Computed values

freestanding HfO$_{2}$ membrane with (112) faces and 10 cation layers, derived from the tetragonal P42/nmc polymorph, indexed on a 3.6 × 3.6 × 5.2 Å cell, bare | r2SCAN+rVV10 (remark: not checked against measurements; the film left that phase as it relaxed, and what it became depends on the search) | excess normal force per unit width per face along the 5.04 Å cell edge (positive in tension) -2.85 N/m | excess stress per surface transverse to the 5.04 Å cell edge (positive values tensile) -0.59 N/m | magnitude of the excess shear stress per face along the 5.04 Å cell edge 0.03 N/m
free-standing (001) slab of polar orthorhombic (Pca21) Hf$_{0.5}$Zr$_{0.5}$O$_{2}$ with 6 cation layers, polar axis c, Hf and Zr in alternate planes, with 1 HF taken up on each face per 26 Å² cell, faces named by its polarization as cut | r2SCAN+rVV10 (remark: not checked against measurements; the film left that phase as it relaxed, and what it became depends on the search) | excess normal force per unit width per face along the 5.04 Å cell edge (positive in tension) -8.18 N/m | excess stress per surface transverse to the 5.04 Å cell edge (positive values tensile) -4.39 N/m | magnitude of the excess shear stress per face along the 5.04 Å cell edge 0.01 N/m